DFT results

| Formula | Space group | Functional | DOS at the Fermi level [per eV per atom] |
|---|---|---|---|
| Au₆GaSb₂ | C2/m | r2SCAN meta-GGA | 0.35 |
| ZrPdCu₂ | Pmmn | r2SCAN meta-GGA | 0.46 |